First-principles data

| crystal | symmetry | functional | result |
|---|---|---|---|
| silver subfluoride (Ag$_2$F) | - | PBEsol | ρ$_{max}$/ρ$_{min}$ over crystal directions 5.42; intrinsic (phonon-limited) resistivity along the easy transport direction at room temperature 10.15 μΩ cm; ρ(300 K) for 8 nm × 8 nm wire 26.4 μΩ cm; Drude relaxation time at room temperature 15.8 fs; ħω_p (PBEsol) 4.71 eV; resistivity due to phonon scattering at 77 K, calculated with Ziman's formula 2.39 μΩ cm |
| anti-CdI2-type Ti2O | P-3m1 | PBEsol | ρ$_{max}$/ρ$_{min}$ over crystal directions 2.38; intrinsic (phonon-limited) resistivity along the easy transport direction at room temperature 14.02 μΩ cm; ρ(300 K) for 8 nm × 8 nm wire 25.0 μΩ cm |
| PtSrP | P-6m2 | PBEsol | ρ$_{max}$/ρ$_{min}$ over crystal directions 12.88; intrinsic (phonon-limited) resistivity along the easy transport direction at room temperature 19.31 μΩ cm; ρ(300 K) for 8 nm × 8 nm wire 27.5 μΩ cm; Drude relaxation time at room temperature 6.9 fs; ħω_p (PBEsol) 5.05 eV; resistivity due to phonon scattering at 77 K, calculated with Ziman's formula 4.98 μΩ cm |
| Hf$_2$CAs | P6$_3$/mmc | PBEsol | ρ$_{max}$/ρ$_{min}$ over crystal directions 1.58; intrinsic (phonon-limited) resistivity along the easy transport direction at room temperature 33.67 μΩ cm; ρ(300 K) for 8 nm × 8 nm wire 46.4 μΩ cm; Drude relaxation time at room temperature 6.6 fs; ħω_p (PBEsol) 4.39 eV; resistivity due to phonon scattering at 77 K, calculated with Ziman's formula 5.10 μΩ cm |